Task: estimate the r2SCAN+rVV10 result for monoclinic Br$_2$Cl$_4$GdRb$_3$ (C2, #5).
Answer: saturation magnetisation μ_0M_s 0.21 T

Task: estimate the r2SCAN meta-GGA result for Ca2AsPO7 (Cm).
Answer: electron DOS mass m$_{de}$ 0.58 m0, effective density of states in the conduction band at 300 K 1.1e+19 cm^-3, energy separation to the next conduction band 1.89 eV, effective mass (holes) 4.9 m0, hole density-of-states effective mass 5.0 m0 and 300 K effective density of valence-band states N$_V$ 2.8e+20 cm^-3